PdPt2Se6 (space group R-3) by r2SCAN → D(E) averaged from about 0.4 eV below to about 0.4 eV above E$_{F}$ 0.309 states/eV per atom